DFT results

A fluorine interstitial complexed with a manganese-on-gallium substitution (F_i–Mn_Ga) in wurtzite GaN (P63mc, #186) (charge +2, spin 1/2, about Cs symmetry, nucleus: Ga with 4 N at 1.90 to 2.03 Å, 3.51 Å from the atom with the most spin) was studied in HSE06 (remark: may be spin-contaminated; the isotropic part lacks core polarization), where its ⁶⁹Ga isotropic hyperfine coupling equals 46.0 MHz and its axial hyperfine coupling constant b of ⁶⁹Ga (with A∥ = a + 2b) equals -1.82 MHz.
F on O's site next to Li on Ga's site in beta-Ga2O3 (C2/m) (charge +1, spin 1, on the Ga site with 4 O at a mean 1.84 Å and the O site with 3 Ga at a mean 1.91 Å, about Cs symmetry, nucleus: Ga with 4 O at 1.83 to 1.86 Å, 3.31 Å from the atom with the most spin, mean of 2 alike) was studied in HSE06 (remark: the isotropic part lacks core polarization), where its ⁶⁹Ga isotropic hyperfine coupling equals -8.81 MHz and its axial hyperfine coupling constant b of ⁶⁹Ga (with A∥ = a + 2b) equals 0.27 MHz.